Within GGA-PBEsol, Ti4Mo3 [C2/m] is found to have a V/N of 16 Å^3/atom. Within GGA-PBEsol, the (100) surface of CuNb2O6 [P-1] (7.3 Å film) (remark: not the ground state) is found to have an E_surf of 0.7 J/m^2. Within r²SCAN, V substituting for Sc (next to 4 As and 2 S) in Sc4As3S [Cmmm] (1 in 16) is found to have a unit-cell parameter a of 7.647 Å, a cell length b of 10.80 Å, a cell length c of 3.821 Å, a mean dopant-site bond length (CN = 6) of 2.670 Å and a ΔV/V (per-atom volumes) of -0.551 %. Within r²SCAN, SrHOBr [C2/m] is found to have an E_f of -2.3 eV atom⁻¹. Within GGA-PBEsol, Cd4HgTe5 [I-4m2] is found to have a B0 of 41 GPa. Within HSEsol+SOC, a (112̄0)-oriented surface of RbMgIrCl₆ [P312] (12.5 Å thick film) is found to have an electron affinity (EA) of 4.7 eV. Y₃BiO₄Se₂ [Amm2] was studied in HSE, where its Bi₂O₂Se–Y₂O₂Se mixing energy (I4/mmm endmembers as reference) equals 1.606 meV per atom. The (110) surface of YSc2Ir3 [P4/mmm] (4.6 Å film) was studied in r²SCAN, where its E_surf equals 1.6 J/m^2. Within r²SCAN, HfSSe [C2/m] is found to have a harmonic average of the effective mass of holes over crystal directions of 0.302 m₀. Within HSE, a slab cut parallel to the (100) plane of Zr₃Ta₂C₅ (around 14 Å thick, {211} surface in the parent cubic setting, substitutional Al on the outermost Ta sites) is found to have a calculated electronic band gap of 0.0 eV. Within vdW-DF-cx, the point defect Se_S in RaS₂ [C2/c] (1 in every 16 substituted) (remark: doubtful: it includes the strain energy of another functional's geometry) is found to have a substitution energy E_sub of 0.3 eV. A (110) film of ScPt2In (about 9 Å thick, with Al for the outermost In) was studied in HSE, where its D(E) averaged from about 0.2 eV below to about 0.2 eV above EF equals 0.334 states/eV per atom. Within rVV10, a (010)-oriented surface of ordered Sn₀.₂Ge₀.₈Te [Cm] (8.4 Å thick film) (remark: doubtful: it includes the strain energy of another functional's geometry) is found to have an E_surf of 0.4 J/m^2. Within HSE, Au substituting for Ni in CoNi2Cu3Al6 [Cmmm] (1 in 4) (remark: doubtful) is found to have a total magnetic moment per cell of 2.128 μB and a maximum local spin moment of 1.456 μB. AgTlO₂ [R3̄m] was studied in HSE, where its elastic stiffness coefficient c33 equals 263.5 GPa, its elastic stiffness coefficient c44 equals 8.11 GPa and its Poisson's ratio (Voigt–Reuss–Hill average) equals 0.404. The point defect Ag_Au[0] in NiAuAgIn₂ [P3m1] (30-site supercell, all Δμ = 0 relative to the elemental phases) was studied in PET-OMat-S (machine-learned potential), where its ΔEf equals 0.3 eV. Within GGA-PBEsol, the point defect Co_Al in YAP (yttrium orthoaluminate) (1 in every 8 substituted) (remark: doubtful: two programs disagree under PBEsol) is found to have a substitution energy E_sub of 6.4 eV. Within PET-OMat-S (machine-learned potential), La₄BiAs₂Te [P1̄] is found to have a V/N of 33 Å^3/atom. The point defect W_In in rock-salt indium(III) phosphide (x_W = 12.5%) was studied in SOGGA, where its D(E) averaged from about 0.4 eV below to about 0.4 eV above EF equals 0.466 states/eV per atom. Within r²SCAN, PtCo3Rh2Al6 [Amm2] is found to have a D(E) averaged from about 0.4 eV below to about 0.4 eV above EF of 0.315 states/eV per atom and a maximum local spin moment of 1.041 μB. Within r²SCAN, Re₃Ru [Imm2] is found to have an E_f of -0.1 eV atom⁻¹. The (10-11) surface of Fe4Ni [R-3m] (8.4 Å film) was studied in BEEF-vdW, where its vacuum work function equals 4.5 eV. A neutral In-on-P antisite (site 5 of 6) in InGaAl4P6 [P3m1] (36-atom cell) was studied in TASK (remark: doubtful), where its total magnetic moment per cell equals 2 μB. Within r²SCAN, a (100)-oriented surface of m-hafnia (15.1 Å thick film) is found to have an E_surf of 1.9 J/m^2.